namansilite (MnNaSi2O6); r²SCAN+U+rVV10; maximum local magnetic moment 3.33 μB; spontaneous magnetization 0.44 T; energy of the lowest non-ferromagnetic order relative to the ferromagnetic state 1 meV per magnetic atom